Computed values

Task: estimate the HSE result for the H-Nb pair (H(i)–Nb(Hf)) in baddeleyite-type HfO2 (charge +1, spin 1/2, about C1 symmetry, nucleus: H with 1 O at 0.98 Å and 1 Nb at 2.33 Å, part of the defect, 2.33 Å from the atom with the most spin).
Answer: ¹H HFC A_xx (principal value of smallest magnitude) 10.2 MHz, ¹H principal hyperfine coupling constant (intermediate in magnitude) 11.2 MHz and largest-magnitude principal value of the ¹H hyperfine tensor 27.2 MHz

Task: estimate the HSE result for the H-Si pair (H(i)–Si(Ge)) in diamond-cubic Ge [Fd-3m] (at the measured lattice, charge 0, spin 1/2, about C3v symmetry, nucleus: H with 1 Si at 1.59 Å and 1 Ge at 1.74 Å, part of the defect, 1.74 Å from the atom with the most spin) (remark: this charge is never the stable one; probably depends on the cell's size).
Answer: ¹H HFC A_xx (principal value of smallest magnitude) -23.2 MHz, ¹H principal hyperfine coupling constant (intermediate in magnitude) -66.5 MHz and largest-magnitude principal value of the ¹H hyperfine tensor -66.5 MHz

Q: What does HSE give for the H-Sn pair (H(i)–Sn(Ga)) in zinc-blende GaAs [F-43m] (charge +1, spin 1/2, about C3v symmetry, nucleus: H with 1 As at 1.56 Å, part of the defect, 4.51 Å from the atom with the most spin) (remark: this charge is never the stable one)?
A: The ¹H HFC A_xx (principal value of smallest magnitude) is 288 MHz, the ¹H principal hyperfine coupling constant (intermediate in magnitude) is 289 MHz and the largest-magnitude principal value of the ¹H hyperfine tensor is 289 MHz.

Q: What does HSE give for F on O's site next to interstitial H in theta-Al2O3 [C2/m] (charge -1, spin 1/2, on the O site with 3 Al at a mean 1.83 Å, about C1 symmetry, nucleus: H with 2 Al at 1.65 to 1.66 Å, part of the defect, 2.86 Å from the atom with the most spin) (remark: this charge is never the stable one)?
A: The ¹H HFC A_xx (principal value of smallest magnitude) is 6.23 MHz, the ¹H principal hyperfine coupling constant (intermediate in magnitude) is 6.75 MHz and the largest-magnitude principal value of the ¹H hyperfine tensor is 19.3 MHz.

Task: estimate the HSE result for the H-Zr pair (H(i)–Zr(Al)) in wurtzite AlN (charge -1, spin 1/2, about Cs symmetry, nucleus: H with 2 Al at 1.77 to 1.78 Å and 1 Zr at 1.85 Å, part of the defect, 1.85 Å from the atom with the most spin).
Answer: ¹H HFC A_xx (principal value of smallest magnitude) -7.98 MHz, ¹H principal hyperfine coupling constant (intermediate in magnitude) -18.8 MHz and largest-magnitude principal value of the ¹H hyperfine tensor -30.5 MHz